DFT results

ordered Ge0.5Si0.5O2 [P21/c], (001) surface, 7.0 Å film; SevenNet-0+D3(BJ) (machine-learned potential); γ_surf: 1.82 J/m^2